Calculated properties

We ran PBEsol ΔSCF on r²SCAN+rVV10 geometries on a surface Si atom (bonded to 3 Si, and to Ti of the adsorbate; 0.4 Å below the adsorbate-free surface's top heavy atom) beside intact adsorbed TiI4 on bare Si(100), with buckled dimers (p(2×2)) (coverage 0.85 per nm²) (remark: its lab check passed, but had no case like this; at best metastable, as a reacted form is lower; less sure, as electrons probably drifted into a level that the hole pulls down) and found that its Si 2p3/2 BE (vs. E_vac of the adsorbate-free surface, one-point calibration to experiment) is 104.07 eV and its Si 2p3/2 chemical shift referenced to the substrate's own Si 2p3/2 line is -0.27 eV.